NpIn2SrF8 (Pmmm, #47); r2SCAN+U; mean Bader charge (Sr) 1.73 e; mean Bader charge (In) 0.94 e; mean Bader charge (Np) 2.82 e; mean Bader charge (F) -0.81 e
PbV2P4O14 (P-1, #2); r2SCAN+U; field gradient Vzz (Pb) 24.4 ×10²¹ V/m²; field gradient's asymmetry (Pb) 0.35
Au3Mn2 (I4/mmm, #139); r²SCAN; net magnetic moment 0.0 μB/atom
BaPd2Ge2 (P4/nmm); r²SCAN; unscreened plasma energy of free electrons 4.52 eV; least unscreened plasma energy over polarisations 2.60 eV; lowest plasmon 12.25 eV; plasmonic quality −ε1/ε2 at 633 nm 0.95; sunlight absorbed by an opaque piece 36 %; daylight through a 10 nm film 42 %
C18H14Cl4N2O6 (P-1); r2SCAN+rVV10; hole mass (at 6° from a) 2.2 m_e; hole mass (at 17° from [1−11]) 8.0 m_e
NdK3As2S8 (C2/c, #15); r2SCAN+rVV10; elastic constant (C11) 38.0 GPa; elastic constant (C12) 11.7 GPa; elastic constant (C13) 15.5 GPa; elastic constant (C22) 27.9 GPa; elastic constant (C23) 9.6 GPa; elastic constant (C33) 42.8 GPa
Y2Ru3Ga (P63/mmc); r²SCAN; net magnetic moment 0.4 μB/atom
MoFe4Rh (F-43m); r²SCAN; shear modulus 77.7 GPa; Young's modulus 205 GPa; Poisson ratio 0.32; density 9.27 g/cm³; hydrostatic bulk modulus 192 GPa; universal anisotropy index 1.1
Mg3Rh3Si8 (F-43m); r²SCAN; states at the Fermi level per eV per atom of its element (Rh 4d) 0.31; states at the Fermi level per eV per atom of its element (Si 3p) 0.40
EuMgRh (P-62m); r²SCAN; states at the Fermi level per eV per atom of its element (Eu 5d) 0.44; states at the Fermi level per eV per atom of its element (Eu 4f) 1.87; states at the Fermi level per eV per atom of its element (Rh 4d) 0.47
Rb2CoAuO4 (Amm2); r2SCAN+U; calculated least direct gap 2.55 eV; calculated band gap with spin-orbit coupling 2.47 eV
SnAlPd2Sr (P4/nmm, #129); r²SCAN; reflectance (450 nm) 50 %; reflectance (550 nm) 56 %; reflectance (633 nm) 68 %; reflectance (650 nm) 70 %